{"formula": "Zr2TaSe5Te", "sg": "#8", "xc": "optPBE-vdW", "DOS near EF (about ±0.2 eV) [states/eV per atom]": 0.402}
{"formula": "Ga3AlN2P2", "sg": "#1", "case": "neutral point defect Al(P) (site 3 of 4), 32-atom supercell, elemental reference states", "xc": "PBEsol+D3(BJ)", "remark": "doubtful: it includes the strain energy of another functional's geometry", "formation enthalpy [eV]": 2.0}
{"formula": "Pd4Te", "sg": "Fdd2", "xc": "PET-OMat-S (machine-learned potential)", "formation energy from the elements [eV/atom]": -0.2}
{"formula": "NiBi2F8", "case": "Pb substituting for Bi in a sheet, 1 in 6", "xc": "r2SCAN", "remark": "not the ground state", "ionization energy [eV]": 7.9}